DFT results

Calculations on orthorhombic NbWTi2O8 [Immm] (+1.5% [100] uniaxial strain) with r²SCAN yield a density of states within about 0.4 eV of the Fermi level of 0.535 states/eV per atom, an energy relative to the unstrained cell of 2.144 meV/atom and a uniaxial stress, positive in tension of 3.976 GPa. Calculations on hexagonal WSeO6 [P6/mmm] with TPSS yield a density of states within about 0.4 eV of the Fermi level of 0.190 states/eV per atom. With GGA-PBEsol, we obtain for rhombohedral Ta6Cr7 [R-3m] a density of states within about 0.4 eV of the Fermi level of 0.905 states/eV per atom. Calculations on Ni8GeSi3 [Imm2] (at 6 GPa) with rev-vdW-DF2 yield a density of states within about 0.4 eV of the Fermi level of 0.492 states/eV per atom. Calculations on HfPtPd2Ge2 [P2/m] (+2.4% shear strain between [100] and [010]) with rev-vdW-DF2 yield a density of states within about 0.4 eV of the Fermi level of 0.558 states/eV per atom. Calculations on monoclinic GeBiSbTe4 [C2/m] with RPBE (remark: doubtful: the average over energy may be far from the value at the Fermi level itself, and can even change the other way) yield a density of states within about 0.4 eV of the Fermi level of 0.428 states/eV per atom. With LDA, we obtain for trigonal Pt4SSe3Te4 [P3m1] (uniaxial strain ∥ [0001]: +2%, transverse dimensions constant) a density of states within about 0.4 eV of the Fermi level of 0.356 states/eV per atom. Calculations on Hf4CN2 [Cmme] (+1.6% biaxial strain in the (001) plane) with GGA-PBE yield a density of states within about 0.4 eV of the Fermi level of 0.450 states/eV per atom. Calculations on BaMo6S8 [R-3] (-1% biaxial strain in the (0001) plane) with GGA-PBEsol yield a density of states within about 0.4 eV of the Fermi level of 0.531 states/eV per atom, an energy relative to the unstrained cell of 1.486 meV/atom and a mean in-plane stress, positive in tension of -1.412 GPa. Calculations on orthorhombic NbO2 [Pbca] ((001) plane strained biaxially by +2%, remaining dimensions unchanged) with GGA-PBE yield a density of states within about 0.4 eV of the Fermi level of 0.607 states/eV per atom, an energy relative to the unstrained cell of 14.21 meV/atom and a mean in-plane stress, positive in tension of 10.09 GPa. Calculations on orthorhombic Nb3VO8 [Cmmm] with GGA-PBEsol yield a density of states within about 0.4 eV of the Fermi level of 0.488 states/eV per atom, a spin polarisation near the Fermi level of 28.46 % and a largest spin moment on one atom of 1.860 μB. Calculations on hexagonal ZrCo6Ge3Si3 [P-6m2] (6 GPa) with WC yield a density of states within about 0.4 eV of the Fermi level of 0.655 states/eV per atom. With LAK, we obtain for cubic Si [Pm-3m] (initialized in the R-3m phase) a density of states within about 0.4 eV of the Fermi level of 0.418 states/eV per atom. Calculations on tetragonal La2NiTi3O10 [I-4m2] with GGA-PBE (remark: doubtful) yield a density of states within about 0.4 eV of the Fermi level of 0.143 states/eV per atom. Calculations on WMo2ReS8 [Imm2] with optB88-vdW yield a density of states within about 0.4 eV of the Fermi level of 0.252 states/eV per atom. With GGA-PBE, we obtain for Ti3Nb3Al2C4 [P-3m1] (-1.5% biaxial strain in the (10-10) plane) a density of states within about 0.4 eV of the Fermi level of 0.316 states/eV per atom, an energy relative to the unstrained cell of 8.027 meV/atom and a mean in-plane stress, positive in tension of -6.215 GPa.